{"compound": "Ni5Pd2Pt2", "space_group": "#12", "system": "(100) facet, 10.4-Å-thick slab", "method": "AM05", "calculated Eg [eV]": 0.0}
{"compound": "Al3GaBAs5", "space_group": "#160", "method": "HSE06", "calculated Eg [eV]": 0.8}
{"compound": "Mo3V", "space_group": "#71", "system": "(010) facet, 10.9-Å-thick slab", "method": "LDA", "calculated Eg [eV]": 0.0}
{"compound": "Rh2Pt", "space_group": "P-3m1", "system": "(0001) surface, 6.6 Å film", "method": "HSE03+SOC", "calculated Eg [eV]": 0.0}
{"compound": "ZnCuPdCa", "space_group": "#160", "system": "(11-20) facet, 4.3-Å-thick slab", "method": "HSE06", "calculated Eg [eV]": 0.0}
{"compound": "PbSn4S5", "space_group": "I4", "system": "(100) surface, 13.7 Å film", "method": "HSE06", "remark": "doubtful: the cells may differ in a second way, such as a distortion that only some of them made, so their differences needn't come from the stated change", "calculated Eg [eV]": 1.2}
{"compound": "Ga2Sc2La", "space_group": "#139", "system": "(100) facet, 8.8-Å-thick slab", "method": "HSE06", "calculated Eg [eV]": 0.0}
{"compound": "Ba3Mg6Pt3Ag2Au", "space_group": "Fmm2", "method": "HSE06", "calculated Eg [eV]": 0.0}
{"compound": "SnSi3S6", "space_group": "R3", "method": "HSE06", "calculated Eg [eV]": 1.4}
{"compound": "CuAu2Sc3", "space_group": "#123", "system": "(110) facet, 7.0-Å-thick slab", "method": "HSE12s", "calculated Eg [eV]": 0.0}
{"compound": "CsSnSbBr6", "space_group": "P312", "system": "(11-20) surface, 3.7 Å film", "method": "HSE06", "calculated Eg [eV]": 3.0}
{"compound": "ScRu2Ga2", "space_group": "P4/mbm", "system": "(100) surface, 3.5 Å film", "method": "HSE06", "calculated Eg [eV]": 0.0}